{"formula": "Y6ZnGeN8", "sg": "P-42m", "case": "silicon substitutional on germanium, sublattice concentration 1/4", "xc": "DD-PBE0", "calculated largest spacing between adjacent energy levels near the Fermi level [eV]": 1.514, "calculated HOMO-LUMO gap [eV]": 1.514}
{"formula": "CaLa2Se4", "sg": "P2/m", "case": "neutral H interstitial, 28-atom cell, from the pure elements", "xc": "GGA-PBEsol", "formation enthalpy [eV]": 0.94}
{"formula": "Sn2ZnO3", "sg": "Pmn21", "xc": "MACE-MPA-0+D3(BJ) (machine-learned potential)", "average volume per atom [A^3/atom]": 19.3}
{"formula": "CrGaSe3", "sg": "Cmc21", "case": "sheet, 2-layer slab", "xc": "HSE", "magnetization M [μB per atom]": 0.60}
{"formula": "Ba8IrO2", "sg": "P-1", "case": "neutral Ba vacancy (11-fold site), 33-atom cell", "xc": "HISS", "density of electronic states g(E) within roughly 0.4 eV on either side of the Fermi level [states/eV per atom]": 0.726}
{"formula": "K2MnH6", "sg": "Fm-3m", "xc": "MS0", "magnetization M [μB per atom]": 0.33}
{"formula": "MgZr2N", "sg": "R3m", "case": "(11-20) surface, 4.9 Å film", "xc": "GGA-PBEsol", "density of electronic states g(E) within roughly 0.2 eV on either side of the Fermi level [states/eV per atom]": 0.990}
{"formula": "Ti6PdAu", "sg": "Pm-3", "case": "neutral palladium vacancy, periodic cell with 32 atoms", "xc": "HSE", "density of electronic states g(E) within roughly 0.4 eV on either side of the Fermi level [states/eV per atom]": 0.709}